Simulation summary

2×1-reconstructed clean Si(001), reaction SiH2Cl2(g) → SiHCl2* + H* (dissociative adsorption) at the two atoms of one dimer (bare Ge and bare Ge), surface supercell of 2.36 nm²
functional: HSE06-D3(BJ)//r²SCAN+rVV10
remark: not checked against measurements
adsorption energy before reaction (negative if bound): -0.58 eV
reaction energy (from the separated reactants to the product): -1.87 eV

an O vacancy near the interface of monoclinic HfO2(001) on amorphous SiO2, 0.2 Å into the monoclinic HfO2 from interface 1, total charge 0, reaction: the O vacancy + H2 → 2 H on its cations
functional: HSE06 + transition-state theory with a kT/h prefactor
remark: one path at one site in one model; not checked against measurements
log10 of the zero-point-corrected forward rate per second (at 125 °C): 1.8
log10 of the zero-point-corrected forward rate per second (at 400 °C): 6.6
log10 of the zero-point-corrected reverse rate per second (at 125 °C): -7.8
log10 of the zero-point-corrected reverse rate per second (at 400 °C): 0.9

the gas-phase dissociation GaBr3(NHMe2) → GaBr3 + HNMe2
functional: B2GP-PLYP-D3(BJ)//ωB97X-D3(BJ)
remark: not checked against measurements
bond dissociation energy at 0 K: 1.61 eV

thermal ALD of Ru on Ru(10-15) from Ru(EtCp)2, then O3, then H2, doses: 10 Pa for 2 s then 100 Pa for 10 s then 100 Pa for 10 s, with 5 s purges
functional: a mean-field microkinetic model on r²SCAN+rVV10//rev-vdW-DF2 (worse than guessing on published processes)
remark: this model missed its lab check; every site acts as a step edge in the model; the precursor already loosens a ligand as it lands; the model has no sink for the precursor's carbon, so any that stays limits growth; no growth of Ru; that may be false, as this functional puts deposition too far uphill
net Ru growth per cycle (100 °C): 0.00 atoms/nm²